First-principles data

compound, system, functional, S − S(separated reactants) at 298 K and 1 bar [J/(mol K)], d(O–Al) of the additional bond between the reactants [Å], Mayer bond order of the additional O–Al bond between the two reactants, sum of Hirshfeld charges on the atoms of the first reactant [e]
prereaction complex for the ligand exchange MoO2Br2(g) + Al(CH3)3(g) → MoO2(CH3)Br(g) + Al(CH3)2Br(g), singlet, ωB97X-D3(BJ), -162.9, 2.08, 0.29, 0.24